First-principles data

Within DFT-r2SCAN, KNa2ZnH5 [Immm] (-1% biaxial strain in the (001) plane) is found to have a first-shell K bond distance (max.) of 2.861 angstrom and an out-of-plane strain ε⊥ for the (001) orientation of 0.465 %. Within DFT-PBEsol, ordered YTe₀.₅S₀.₅ [R3m, No. 160] is found to have an average vF of 3.302 10⁵ m/s, a modulus of rigidity (Hill average) of 50.08 GPa, a VRH Young's modulus of 125.2 GPa, an elastic modulus C11 of 133.3 GPa, an elastic modulus C12 of 45.43 GPa and an elastic modulus C13 of 62.75 GPa. Within DFT-PBEsol, Ca₃AlGa₂Si₂NbO₁₄ [C2, No. 5] (-0.5% uniaxial strain along [100]) is found to have a volume of 12.0 Å3/atom. Within DFT-PBEsol, Al₂TeSe₄ [I4/m, No. 87] (+1% biaxial strain in the (001) plane) is found to have an energy difference ΔE with respect to the unstrained lattice of 0.524 meV per atom and a mean in-plane stress σ∥ (positive = tensile) of 0.395 GPa.